DFT results

## amorphous-phase InGaZnO₄, Ga atom (bonded to 4 O at 1.79 to 1.95 Å), melt-quench model no. 1, without defects
LAK on r2SCAN geometries results
remark: such values missed their lab check; a learned potential made the glass
C_Q(⁷¹Ga): 22.1 MHz